Simulation summary

crystal & symmetry & functional & remark & excess enthalpy over a mechanical mixture of P4/mmm InSc3Ag2 and P4/mmm InTi3Ag2 [meV/atom] \\
\hline
In2ScTi5Ag4 & I4/mmm & r2SCAN meta-GGA & doubtful: the cell and its end members may not have kept one structure & 23.94 \\